DFT results

ordered TiSi0.5Ge1.5 [C2221, No. 20] was studied in revTPSS (remark: doubtful: it includes the strain energy of another functional's geometry), where its energy of formation equals -0.61 eV/atom.
Within DFT (LDA), As2 In3 Sb1 [Cm, No. 8] (remark: doubtful: it includes the strain energy of another functional's geometry) is found to have an energy of formation of -0.15 eV/atom.
C5 Pb1 [P3m1, No. 156] was studied in DFT (PBEsol), where its energy of formation equals 1.36 eV/atom.
Within DFT (r2SCAN), Ni1 Si1 V1 [F-43m, No. 216] (remark: doubtful: it includes the strain energy of another functional's geometry) is found to have an energy of formation of -0.37 eV/atom.
Within revPBE+D3(BJ), InLi3S2 [Cmme] is found to have an energy of formation of -0.78 eV/atom.
Within r2SCAN+rVV10, B1 N2 Sb1 [P-6m2, No. 187] (remark: doubtful: it includes the strain energy of another functional's geometry) is found to have an energy of formation of 1.75 eV/atom.
Within DFT (LDA), Na2 Se2 Zn1 [Ibam, No. 72] is found to have an energy of formation of -0.94 eV/atom.
Mn3Ni5 [Im-3m] was studied in rSCAN (remark: doubtful: it includes the strain energy of another functional's geometry), where its energy of formation equals -0.19 eV/atom.
Within DFT (PBE), Fe1 Hf2 K1 O6 [Amm2, No. 38] is found to have an energy of formation of -2.49 eV/atom.
O4 Sb1 Y1 [I41/amd, No. 141] was studied in DFT (r2SCAN) (remark: doubtful), where its energy of formation equals -2.50 eV/atom.
Hf1 O8 V1 Zr2 [Amm2, No. 38] was studied in r2SCAN+rVV10 (remark: doubtful: it includes the strain energy of another functional's geometry), where its energy of formation equals -3.48 eV/atom.
Within DFT (PBE), Hf1 S6 Zr2 [I4/mmm, No. 139] is found to have an energy of formation of -1.25 eV/atom.
Cd2 Hg4 S3 Te3 [P3m1, No. 156] was studied in PET-MAD-S 1.6 (machine-learned potential), where its energy of formation equals -0.36 eV/atom.
LaRu3Si2 [P6/mmm] was studied in DFT (r2SCAN) (remark: doubtful: it includes the strain energy of another functional's geometry), where its energy of formation equals -0.66 eV/atom.
Within MACE-MPA-0 (machine-learned potential), ordered Mg0.2Cd0.8Te [Imm2, No. 44] is found to have an energy of formation of -0.57 eV/atom.
C2 Hf2 Ta1 V1 [Cm, No. 8] was studied in DFT (r2SCAN) (remark: doubtful: it includes the strain energy of another functional's geometry), where its energy of formation equals -0.64 eV/atom.
Cu3 Ge1 Li1 Ni3 [Amm2, No. 38] was studied in AM05, where its energy of formation equals -0.11 eV/atom.
Within PET-MAD-S 1.6+D3(BJ) (machine-learned potential), Al1 Au1 F4 [Cmmm, No. 65] is found to have an energy of formation of -2.61 eV/atom.
Within DFT (PBEsol), ordered Ba0.5Sr0.5HfO3 [P4/mmm, No. 123] is found to have an energy of formation of -3.39 eV/atom.
Within MACE-MPA-0 (machine-learned potential), Al2SeS [P-3m1] (remark: doubtful: it includes the strain energy of another functional's geometry) is found to have an energy of formation of -0.75 eV/atom.
O6 Rb1 W2 [Fm-3m, No. 225] was studied in DFT (PBEsol), where its energy of formation equals -2.20 eV/atom.
Ge1 Ir3 Pt1 Si3 [Pm, No. 6] was studied in DFT (PBE), where its energy of formation equals -0.63 eV/atom.
Within SevenNet-0 (machine-learned potential), Mo1 N2 V1 [R-3m, No. 166] is found to have an energy of formation of -0.66 eV/atom.
Within DFT (LDA), Mo1 Nb1 Se3 Te1 [P3m1, No. 156] (remark: doubtful: it includes the strain energy of another functional's geometry) is found to have an energy of formation of -0.69 eV/atom.